Computed values

crystal & symmetry & system & functional & remark & result \\
\hline
Al4TeSeS2 & P3m1 & - & PET-OMAD-S+D3(BJ) (machine-learned potential) & without LO-TO splitting & top zone-centre optical mode 469 cm-1 \\
CaZrNi6B & P4mm & on the lattice of CaZrPt6B & GGA-PBE & - & average DOS within approximately ±0.2 eV of the Fermi level 0.489 states/eV per atom \\